DFT (r2SCAN) run on monoclinic (P21/c) ZrO2 with V on 3.12% of the cation sites and N on 1.56% of the anion sites, stress-free, one quasi-random Zr31VO63N cell (remark: not checked against measurements) finished: shortest edge of the pseudocubic cell = 5.150 Å, middle edge of the pseudocubic cell = 5.210 Å, longest edge of the pseudocubic cell = 5.330 Å
ωB97M-V//r²SCAN+rVV10 run on NiF2 (110), reaction Ni(Me2amd)2* → Ni vacancy + Ni(Me2amd)2(g) (Me2amd = N,N'-dimethylacetamidinate) at a top Ni atom (originally bonded to 5 F), periodic surface cell, 1.20 nm² in area (remark: not checked against measurements; crowded by its periodic images) finished: desorption energy of the etch product = 4.77 eV
B2GP-PLYP-D3(BJ)//ωB97X-D3(BJ) run on gas-phase dissociative ionization e⁻ + Ti(NH2)3(NMe2) → Ti(NH2)3 + NMe2⁺ (rearranged) + 2 e⁻ (remark: not checked against measurements) finished: thermochemical threshold energy at 0 K = 9.12 eV
HSE06 ΔSCF on r²SCAN+rVV10 geometries run on surface-hydroxylated (0001) α-Al2O3 (areal density of bridging OH = 15.3 nm⁻²), N atom (bonded to 2 C and Ta; accepting an H bond from O; one of 3 alike) of intact adsorbed Ta(NtBu)(NMe2)3, surface concentration Γ = 0.73 nm⁻² (remark: not checked against measurements) finished: core-level N 1s binding-energy shift (relative to N bonded to 2 C and Ta in gaseous Ta(NtBu)(NMe2)3) = -0.87 eV
r²SCAN molecular dynamics run on pristine Mo(100) after an uptake of 2.5 Cl atoms nm⁻², recoil ejection of MoCl from the surface, MoCl incl. shared ligands, outward surface-normal recoil of 8.093 eV (one trajectory), 9 Mo-Mo and 1 Cl-Mo surface bonds, Mo 2.12 Å below the top atom, 0.79 nm² cell, 0 K finished: kinetic energy of the MoCl along the normal (at 177.6 fs) = 0.81 eV, kinetic energy of the MoCl along the normal (at 226.72 fs) = 0.51 eV
PBE0-D3(BJ) on r²SCAN+rVV10 geometries run on LaAlO3 with an amorphous structure, reaction La-O + H2 → La-H + H-O of one molecule with one La-O bond, at one typical 2.68 Å bond of the attacked LaO6 unit, leaving-group O attached to 1 Al and 3 La, its other bonds at 92°, 100° and 141° to this one (remark: a learned potential made the glass) finished: theoretical gap of the cell at Γ (before the molecule comes) = 5.87 eV, theoretical gap of the cell at Γ (with the molecule beside it, before it reacts) = 5.83 eV
hybrid DFT (HSE06) run on diamond cubic silicon, complex formed by a substitutional carbon impurity and a substitutional zinc impurity (C_Si–Zn_Si), lowest-energy structure taken separately for each charge (remark: the spin is unsure) finished: relaxation volume (charge 0) = -20.4 Å³, slope of the formation energy with tensile biaxial strain in the (001) plane (charge 0) = 157 meV/%, slope of the formation energy with tensile strain under uniaxial stress along [110] (charge 0, minimum over orientations) = 33 meV/%, slope of the formation energy with tensile strain under uniaxial stress along [110] (charge 0, maximum over orientations) = 114 meV/%
one-shot HSE06 on r²SCAN+rVV10 orbitals and geometries run on unsupported 6-cation-layer ZrO2 (111) slab cleaved from the monoclinic P21/c phase, bare, 1 Ti substituting Zr per 49 Å² of cell area, dopants placed mid-slab (remark: not checked against measurements; the k-mesh can miss a band edge) finished: ionisation energy (face with the higher vacuum level) = 7.86 eV, ionisation energy (face with the lower vacuum level) = 7.66 eV, electron affinity (face with the higher vacuum level) = 2.90 eV, electron affinity (face with the lower vacuum level) = 2.70 eV, theoretical band gap (counting any surface states) = 4.96 eV
DFT-PBEsol run on single Cu adatom on single-layer WSe2 with its in-plane lattice constant expanded by 1.5% in both directions (remark: the same calculation in r2SCAN+rVV10 missed its lab check on barriers) finished: hopping diffusion barrier in the easiest direction = 0.289 eV
r²SCAN on HSE06 geometries run on zircon-type hafnium silicate, complex formed by lanthanum replacing hafnium and lanthanum replacing hafnium (La_Hf–La_Hf), charge -1, spin 1/2, about C2h symmetry, nucleus: O with 1 Si at 1.62 Å, 1 Hf at 2.11 Å and 1 La at 2.45 Å, 2.98 Å from the atom with the most spin, mean of 4 alike finished: quadrupole coupling eQVzz/h of ¹⁷O = -3.61 MHz, net spin on the atom (in its Voronoi cell) = 0.011 electrons
HSE06 on r²SCAN geometries run on Sb-doped InP (F-43m, 6.25% of P sites substituted, 1.2×10²¹ cm⁻³), non-SOC calculation, ordered array of charge-neutral dopants, undoped r2SCAN+rVV10 cell parameters (remark: not checked against measurements) finished: number of free carriers per dopant in the host's bands = 0.00, theoretical band gap of the undoped host = 1.389 eV, theoretical gap between the doped cell's filled and empty bands (at the sampled k-points) = 1.332 eV
r²SCAN+rVV10 run on a shorted capacitor of wurtzite Al0.67Sc0.33N (0001) on Pt(111) and under W(110), 8 cation planes thick, ordered alloy with zigzag chains of the rarer cation, fcc Pt and bcc W strained to fit the film, abrupt single-domain model, polarized toward the top interface, planes counted from the interface that the polarization points away from (remark: not checked against measurements; an electrode reconstructed) finished: density of states at the Fermi level in cation plane 7 = 0.0092 per eV per cation, density of states at the Fermi level in cation plane 8 = 0.039 per eV per cation
DFT (r2SCAN) run on amorphous In-Ga-Zn oxide (In:Ga:Zn = 1:1:4), Ga atom (bonded to 4 O; 2.44 Å from the defect) at interstitial H (charge +1; as a hydroxyl; nearest metals Zn at 2.3 Å, Ga at 2.4 Å, Zn at 2.5 Å, Ga at 2.6 Å and Zn at 3.1 Å) (remark: such values missed their lab check; a learned potential made the glass; includes a lasting rearrangement of the glass) finished: quadrupole coupling C_Q of ⁷¹Ga = -13.7 MHz, field-gradient asymmetry η = 0.84
PBEsol ΔSCF on HSE06 geometries run on Ge(001)–GeO2 interface, O atom (bonded to 1 H at 1.01 Å and 2 Ge at 1.89 to 1.98 Å; bonded to the added H; 0.6 Å into the amorphous GeO2 from the interface) at interstitial H (charge +1; 1.0 Å into the amorphous GeO2 from the interface) in a stack (remark: atoms' shifts narrowly missed their lab check; one small model of the interface) finished: core-level O 1s binding-energy shift (relative to the mean line inside the amorphous GeO2 without the defect) = 1.34 eV, initial-state part of the O 1s shift (relative to the mean line inside the amorphous GeO2 without the defect) = 1.78 eV, final-state (screening) part of the O 1s shift (relative to the mean line inside the amorphous GeO2 without the defect) = -0.44 eV
r²SCAN + T-matrix and Boltzmann transport run on zinc-blende gallium arsenide [F-43m], manganese at an interstitial site (Mn_i), defect conc. 1E20/cm3, q = +2, 5 unpaired e⁻, excl. free-carrier scattering (remark: this method missed its lab check on dopants that give free carriers; the defect's scattering is probably a little low; leaves out scattering by the defect's spin or reorientation) finished: lattice thermal conductivity at 300 K (free paths limited by boundaries to 20 nm) = 5.75 W/(m K), lattice thermal conductivity at 300 K (free paths limited by boundaries to 100 nm) = 11.7 W/(m K), lattice thermal conductivity at 300 K (free paths limited by boundaries to 1000 nm) = 21.2 W/(m K)
DFT (r2SCAN) run on GaP:Mg (F-43m, N_Mg = 3.9×10²⁰ cm⁻³, 1.56% of Ga sites), periodic dopants in the neutral charge state, lattice vectors of the r2SCAN-relaxed undoped host, spin-orbit effects omitted (remark: not checked against measurements) finished: Fermi level below the valence band edge = 0.130 eV, Fermi level below the conduction band edge = 1.966 eV
DFT (r2SCAN) run on amorphous In-Ga-Zn-O (In:Ga:Zn = 2:1:3), Zn atom (bonded to 5 O; 3.17 Å from the defect) at interstitial H (charge -1; as H on metal; nearest metals Ga at 1.6 Å, In at 1.9 Å, Zn at 2.7 Å, Zn at 3.0 Å and Ga at 3.2 Å) (remark: such values missed their lab check; a learned potential made the glass; usually not the lowest form at this charge) finished: quadrupole coupling C_Q of ⁶⁷Zn = 10.2 MHz, field-gradient asymmetry η = 0.55
r²SCAN ΔSCF on r²SCAN+rVV10 geometries run on Ge(100)-p(2×2) (clean, buckled dimers), W atom (bonded to 6 F, and to Ge of the surface) of intact adsorbed WF6, surface concentration Γ = 0.78 nm⁻² (remark: not checked against measurements; partly dissociated, with a bond stretched by over 18%; less sure, as electrons probably drifted into a level that the hole pulls down; less sure for a transition metal in a compound) finished: core-level W 4f7/2 binding-energy shift (relative to W bonded to 6 F in gaseous WF6) = -5.33 eV, final-state (screening) part of the W 4f7/2 shift (relative to W bonded to 6 F in gaseous WF6) = -3.41 eV
DFT (r2SCAN) run on Sn diffusion in bulk fcc Rh (remark: this method missed its lab check) finished: migration barrier of the pair of substitutional Sn and a vacancy on Rh sites = 1.92 eV
PBEsol on rescaled r²SCAN geometries run on Mo3Al intermetallic [Pm-3n], bound C–vacancy pair, with the vacancy on the Al site, (remark: not checked against measurements) finished: log10 of the vacancies per host atom needed to trap half of the C (100 °C) = -29.1, log10 of the vacancies per host atom needed to trap half of the C (400 °C) = -16.6, log10 of the vacancies per host atom needed to trap half of the C (800 °C) = -10.9
r²SCAN ΔSCF run on TiN(111)/Hf0.5Zr0.5O2 (orthorhombic)/TiN(111) + 5.6 O/nm², Hf atom (bonded to 6 O at 2.00 to 2.28 Å; 2.1 Å from the defect's centre; 2.8 Å into the orthorhombic Hf0.5Zr0.5O2 from the electrode's outer plane that the polarization points towards) at an O vacancy (3.9 Å into the orthorhombic Hf0.5Zr0.5O2 from the electrode's outer plane that the polarization points towards) in a stack (remark: atoms' shifts narrowly missed their lab check; one small model of the interface; the oxide has a head-to-head domain wall; without the defect, a final state screened by an electron from the metal, up to 1 eV under the poorly screened one; a final state screened by an electron from the metal, up to 1 eV under the poorly screened one; the frozen core made Hf's shifts 21% too large in test molecules) finished: core-level Hf 4f binding-energy shift (relative to the same atom without the defect) = -0.61 eV
hybrid DFT (HSE06) run on O adatom on freestanding monolayer 1T-ZrS2 (remark: the same atoms are lower as another defect; one charge is never the lowest in HSE06 (negative U); such values missed their lab check) finished: transition level above valence band (0/-1) = 2.16 eV, transition level below conduction band (0/-1) = -0.11 eV, transition level relative to the vacuum level (0/-1) = -4.95 eV, transition level above valence band (-1/-2) = 1.99 eV, transition level below conduction band (-1/-2) = 0.07 eV, transition level relative to the vacuum level (-1/-2) = -5.12 eV
rev-vdW-DF2 with HSE06 band edges run on gallium aluminum arsenide Ga7AlAs8 [F-43m], calcium replacing aluminum (Ca_Al), ordered alloy, chemical potentials referenced to the elemental phases (remark: not checked against measurements) finished: formation energy with Fermi level in mid gap = 0.85 eV, most stable charge with Fermi level in mid gap = -1 e
DFT-PBEsol run on indium(III) oxide [Ia-3], bixbyite-type, (011)[11-1] shear, remaining stresses relaxed finished: true shear stress (at 1.4% shear strain) = 0.83 GPa, true shear stress (at 3.5% shear strain) = 2.10 GPa, true shear stress (at 7% shear strain) = 4.15 GPa, true shear stress (at 10.5% shear strain) = 6.15 GPa, true shear stress (at 14% shear strain) = 8.04 GPa, true shear stress (at 17.5% shear strain) = 9.72 GPa